crystal, symmetry, case, functional, result, experiment
Sc(CN₂)F, No. 47, -, r²SCAN, calculated density 2.42 g/cc; atomisation energy per atom 6.17 eV atom⁻¹, -
lithium hexahydridoplatinate(IV), No. 225, -, r²SCAN, calculated density 4.77 g/cc; energy above the lowest-energy combination of other phases -52 meV per atom; atomisation energy per atom 2.96 eV atom⁻¹, -
ScMnSi, No. 189, spin-paired calculation, r²SCAN, calculated density 4.84 g/cc; atomisation energy per atom 4.35 eV atom⁻¹; total DOS at the Fermi energy 1.20 per eV per atom, "ScMnSi (Fe2P type, P-62m): density = 4.44 g/cm³ (X-ray density, X-ray diffraction)"
Mg2Ni4GeO8, I4/mmm, -, r2SCAN+U, calculated density 5.52 g/cc; energy above the lowest-energy combination of other phases 9 meV per atom, -